Simulation summary

Calculations on Ge on Si's site next to interstitial Li in alpha-quartz SiO2 in P3221 (charge -1) with r2SCAN meta-GGA yield an average Bader charge of 2 O atoms 1.4 Å from the defect center of -1.52 e, a Bader charge of one O atom 2.1 Å from the defect center of -1.48 e, a Bader charge of one O atom 2.4 Å from the defect center of -1.58 e, an average Bader charge of 2 Si atoms 2.9 Å from the defect center of 3.25 e, a Bader charge of one O atom 3.3 Å from the defect center of -1.64 e and a Bader charge of one Si atom 3.4 Å from the defect center of 3.24 e.
Calculations on Li_{i}–Sn_{Hf} in monoclinic HfO2 in P21/c, no. 14 (in the q = +1 charge state) with r2SCAN meta-GGA yield an average Bader charge of 2 O atoms 1.7 Å from the defect center of -1.35 e, a Bader charge of one O atom 1.8 Å from the defect center of -1.32 e, a Bader charge of one O atom 2.4 Å from the defect center of -1.34 e, an average Bader charge of 2 O atoms 2.8 Å from the defect center of -1.34 e, an average Bader charge of 2 O atoms 2.9 Å from the defect center of -1.32 e and a Bader charge of one Hf atom 3.0 Å from the defect center of 2.65 e.
With r²SCAN on r²SCAN+rVV10 geometries, we obtain for a surface O atom (bonded to 2 H and La; donating an H bond to O; 0.1 Å above the adsorbate-free surface's top heavy atom) beside intact adsorbed acetylacetone (enol) on hydroxylated (0001) slab of hexagonal La2O3 (OH coverage: 10.0 nm⁻²) (coverage 0.83 × 10¹⁴ cm⁻²) (remark: one of several forms of this termination; the surface is metastable, as it has a lower form; at best metastable, as a reacted form is lower; a bond of the surface opens; a little less sure, as it converged slowly) a final-state Bader charge of O, including the core-hole charge of -0.85 e.
With r²SCAN on r²SCAN+rVV10 geometries, we obtain for an O atom (bonded to H and C, and to Al of the surface; accepting an H bond from O, donating an H bond to O) of intact adsorbed MeOH on hydroxylated α-Al2O3(1-102) (4.1 terminal OH/nm², 4.1 bridging OH/nm²) (coverage 0.82 × 10¹⁴ cm⁻²) an O Bader charge (ground state) of -1.34 e, a final-state Bader charge of O, including the core-hole charge of -0.80 e and a Bader electron gain ΔN of the adsorbate in response to core ionization (overestimates the transferred charge) of 0.18.
With r²SCAN on r²SCAN+rVV10 geometries, we obtain for an O atom (bonded to C and Si, and to Zr of the surface) of intact adsorbed SiMe3(OMe) on monoclinic ZrO2(-111) hydroxylated to 4.5 bridged OH groups/nm² (coverage 0.75 × 10¹⁴ cm⁻²) (remark: a bond of the surface opens) an O Bader charge (ground state) of -1.38 e, a final-state Bader charge of O, including the core-hole charge of -0.80 e and a Bader electron gain ΔN of the adsorbate in response to core ionization (overestimates the transferred charge) of 0.13.